Simulation summary

Compound, Space group, Case, Theory, Remark, Result
RhRu2O6, C2/m, -, r²SCAN, -, calculated density 7.21 g/cm^3; ΔE vs. competing phases 76 meV/atom; cohesive energy (E_coh) 4.96 eV/atom; DOS at E_F 0.36 per eV per atom
Ni5CuSbSe2, I4mm, -, r²SCAN, -, atomic volume 14.3 Å3/atom
LiAg2VO4, P42/mcm, -, r²SCAN, -, magnetic moment per atom 0.00 μ_B/atom
TiCrSn4, P6222, -, r²SCAN, -, rigidity modulus 39 GPa; Young's modulus E 99 GPa
TiV5Ga2, P-4m2, -, GGA-PBEsol, -, compression modulus 172 GPa
NiAl3O4(OH)4, P21, -, r2SCAN+U, the magnetic order is undecided, magnetic moment per atom 0.06 μ_B/atom
Co4Ni7Zn, P4/mmm, "u: 6.3, j: 0.84, double counting: fixed, kelvin: 600", "PBEsol+DMFT at 600 K with U = 6.3 eV, J = 0.84 eV and a fixed double counting, paramagnetic", -, PM-state E_gap (DMFT) 0.0 eV; DMFT mass renormalization 2.10; DMFT electronic specific heat coefficient per formula unit 184.1 mJ/(mol K²); largest screened local moment along one axis from paramagnetic DMFT 1.00 μB; largest DMFT instantaneous on-site magnetic moment (z component) 1.67 μB
HfV4O6, P-31m, -, r2SCAN+U, -, rigidity modulus 95 GPa; Young's modulus E 241 GPa
CrAl2, I4/mmm, -, r²SCAN, -, atomic volume 14.1 Å3/atom
La2NiInO6, Pc, -, r2SCAN+U, the magnetic order is undecided, magnetic moment per atom 0.10 μ_B/atom
La4Co5Ru, C2/m, -, r²SCAN, -, compression modulus 61 GPa
SrCuTiS3, Cmcm, -, r²SCAN, the magnetic order is undecided, magnetic moment per atom 0.00 μ_B/atom